| Compound | Space group | System | Functional | Remark | Result | experiment |
|---|---|---|---|---|---|---|
| Ga2Ru3V3 | R3m | (11-20) face, film thickness 10.5 Å | hybrid DFT (HSE06) | doubtful: it includes the strain energy of another functional's geometry | surface formation energy 2.56 J/m2 | - |
| NiFe3Mn | R3m | - | MEAM (force field) | - | V/N 11.8 Å^3/atom | - |
| NbFePb2O6 | Amm2 | - | DFT (r2SCAN) | not the ground state | N(E) within ~0.4 eV of E_F 0.135 states/eV per atom; spin polarisation of the electronic states near the Fermi level -70.01 %; largest atomic spin magnetic moment 4.040 Bohr magnetons | PbFe0.5Nb0.5O3 (alloy, rhombohedral perovskite, R3): ordered moment 2.55 μB (polycrystal, for Fe, 4.2 K, neutron diffraction) |
| AlCo2Zr2 | Immm | (010) face, film thickness 7.8 Å | DFT (r2SCAN) | - | E_vac − E_F 4.18 eV | - |
| HgPb2S2I2 | C2/m | (010) face, film thickness 11.1 Å | HISS | - | calculated minimum direct band gap 3.364 eV | - |
| SnGe | P63mc | (10-10) face, 3.7 Å layer with hydrogen surface passivation | DFT (r2SCAN) | - | EA 3.40 eV | - |
| Bi2MnMgS4Br2 | C2/m | (100) face, film thickness 12.5 Å | PET-OMat-S (machine-learned potential) | not the ground state | surface formation energy 0.30 J/m2 | - |
| Sc8As3Te3Se | R-3m | - | DFT-PBEsol | - | N(E) within ~0.4 eV of E_F 0.524 states/eV per atom | - |
| chalcopyrite MgSiAs2 | - | Sc_Mg center, substituted fraction x = 1/16 | SCAN+rVV10 | doubtful: the moment doesn't fit the electron count, so bands are partly filled on this k-mesh | total magnetization of the cell 0.749 Bohr magnetons; largest atomic spin magnetic moment 0.385 Bohr magnetons | - |
| Al3Ni2Sc | P63/mmc | - | r2SCAN+rVV10 | - | N(E) within ~0.4 eV of E_F 0.378 states/eV per atom | - |
| Hg2CuBS4 | I-4 | (100) face, film thickness 8.2 Å | DFT (r2SCAN) | doubtful: a missing or small moment may come from starting with too little spin, or none | E_vac − E_F 5.46 eV | - |
| Cd3Zn2Se4Te | R3m | neutral Zn vacancy (next to 4 Se), 40-atom cell | DFT (r2SCAN) | doubtful: the moment doesn't fit the electron count, so bands are partly filled on this k-mesh | calculated widest gap in the density of states around E_F 0.765 eV; calculated E_gap (HOMO-LUMO) 0.000 eV | - |